compound & space group & case & functional & remark & result \\
\hline
(11-20) rhombohedral Cs2O surface & R-3m, rhombohedral & 8.5 Å thick film & PBE+D3(BJ) & - & VBM depth below vacuum 2.04 eV \\
monoclinic AuAg2 & Cm, monoclinic & neutral missing Au atom (v_Au) (site 2 of 4), supercell size: 36 atoms & r2SCAN+D3(BJ) & doubtful & D(E) averaged from about 0.4 eV below to about 0.4 eV above EF 0.239 states/eV per atom \\
(110) tetragonal MgCdTe2 surface & I-42d, tetragonal & 4.6 Å thick film & DFT (LDA) & - & calculated lowest direct bandgap 2.476 eV \\
C15 NbCr2 & - & substitutional Mn on the Cr site (Mn_Cr), substituted fraction x = 1/16 & SevenNet-0 (machine-learned potential) & - & substitution energy E_sub -0.12 eV \\
tetragonal LiGaSe2 & P-4m2, tetragonal & substitutional Cd on the Li site (Cd_Li), substituted fraction x = 1/8 & DFT-PBE & doubtful: it includes the strain energy of another functional's geometry & substitution energy E_sub 1.92 eV \\
orthorhombic Pt3Au & Cmmm, orthorhombic & - & WC & - & D(E) averaged from about 0.4 eV below to about 0.4 eV above EF 1.076 states/eV per atom \\
orthorhombic MgZn3F8 & Immm, orthorhombic & - & DFT-PBEsol & - & V/N 11.5 Å³ per atom \\
WMo3Te2S6 & Pm & - & HSE06@PBE & - & calculated energy band gap 1.24 eV \\
trigonal In5AlN6 & P3m1, trigonal & substitutional Se on the N site (Se_N) (site 1 of 6), substituted fraction x = 1/18 & DFT-PBEsol & - & lattice parameter along the a axis 3.503 Å; cell length c 17.20 Å; average bond length at the dopant site (4 nearest neighbors) 2.580 Å; change in cell volume per atom 4.098 % \\
monoclinic TiVTe4 & P2/m, monoclinic & atomically thin sheet, 1L & DFT (LDA) & - & D(E) averaged from about 0.2 eV below to about 0.2 eV above EF 0.655 states/eV per atom; spin polarization P close to the Fermi level 31.39 %; maximum site-projected spin moment 0.994 μB \\
monoclinic Zn2GaAl3O8 & Cm, monoclinic & neutral missing Al atom (v_Al) (site 2 of 3), supercell size: 28 atoms & DFT-r2SCAN & - & net μ_spin per cell 2.999 μB; maximum site-projected spin moment 0.313 μB \\
trigonal HfSSe & P3m1, trigonal & atomically thin sheet, 2 layers thick & PBE+D3(BJ) & - & electron affinity (EA) 5.04 eV \\